Task: estimate the DFT (PBEsol) result for Sc₂AlN₃ (Cmcm).
Answer: formation energy -1.72 eV atom⁻¹

Q: What does vdW-DF-cx give for TiGeO₄ (C222₁) (remark: doubtful: it includes the strain energy of another functional's geometry)?
A: The formation energy is -2.33 eV atom⁻¹.

Measurements on TiAl (δ) find a formation enthalpy of -73.9 kJ/mol.
Task: estimate the hybrid DFT (HSE06) result for B2 TiAl (Pm-3m) (remark: doubtful: it includes the strain energy of another functional's geometry).
Answer: formation energy -0.32 eV atom⁻¹

Task: estimate the hybrid DFT (HSE06) result for RuRhPt2 (P4/mmm) (remark: doubtful: it includes the strain energy of another functional's geometry).
Answer: formation energy 0.06 eV atom⁻¹

Task: estimate the SevenNet-0 (machine-learned potential) result for Ti₁₀PbSi (C2/m) (remark: doubtful: it relaxed to a cell whose proportions differ from the given one's by over 8%).
Answer: formation energy -0.21 eV atom⁻¹

Q: What does hybrid DFT (HSE06) give for Co₄Al₂InGe (Pmmm) (remark: doubtful)?
A: The formation energy is -0.17 eV atom⁻¹.

Q: What does optB88-vdW give for HfZrTi₂Ta₄Ge₄ (Amm2) (remark: doubtful: it includes the strain energy of another functional's geometry)?
A: The formation energy is -0.49 eV atom⁻¹.

Task: estimate the DFT (r2SCAN) result for SrNiAgZn2 (Cmcm).
Answer: formation energy -0.16 eV atom⁻¹

Task: estimate the DFT-LDA result for Mo₂WH₃ (Cmcm).
Answer: formation energy -0.13 eV atom⁻¹

Task: estimate the DFT (PBEsol) result for Zr2N2Se (P-3m1).
Answer: formation energy -1.76 eV atom⁻¹

Task: estimate the DFT (r2SCAN) result for Hf2NbC2 (R-3m).
Answer: formation energy -0.82 eV atom⁻¹

Q: What does hybrid DFT (HSE06) give for PdAuPtSn₂ (P3m1)?
A: The formation energy is -0.47 eV atom⁻¹.

Q: What does DFT (r2SCAN) give for V3AgCu (I4mm)?
A: The formation energy is 0.11 eV atom⁻¹.

When NbC (B1, Fm-3m) is measured, the formation enthalpy is -33.7 kcal/mol (298 K).
Task: estimate the RPA@r2SCAN result for NbC (P-6m2).
Answer: formation energy -0.21 eV atom⁻¹

Task: estimate the RPA@r2SCAN result for 3R β-CuCNS.
Answer: formation energy 0.13 eV atom⁻¹

Q: What does DFT-LDA give for SnTaNbO₆ (Cm) (remark: doubtful: it includes the strain energy of another functional's geometry)?
A: The formation energy is -2.67 eV atom⁻¹.

Q: What does rVV10 give for La2FeNiO6 (R-3)?
A: The formation energy is -2.54 eV atom⁻¹.

Q: What does DFT (r2SCAN) give for kesterite Ag₂ZnSnTe₄?
A: The formation energy is -0.27 eV atom⁻¹.

Q: What does RPA@r2SCAN give for MgTi₂Ir (Fm-3m)?
A: The formation energy is -0.37 eV atom⁻¹.

Task: estimate the SevenNet-l3i5 (machine-learned potential) result for Co₂AgAl (P3m1).
Answer: formation energy 0.05 eV atom⁻¹

Task: estimate the hybrid DFT (HSE06) result for ScNiRhSi2 (I-4m2).
Answer: formation energy -1.00 eV atom⁻¹

Task: estimate the hybrid DFT (HSE06) result for SrGa₄S₇ (C2/c).
Answer: formation energy -1.06 eV atom⁻¹

Task: estimate the optB88-vdW result for Hg₂Cd₄TeSSe₄ (Cm) (remark: doubtful: it includes the strain energy of another functional's geometry).
Answer: formation energy -0.48 eV atom⁻¹

Q: What does mBEEF give for Mg3Y2Zr (P4/mmm)?
A: The formation energy is -0.05 eV atom⁻¹.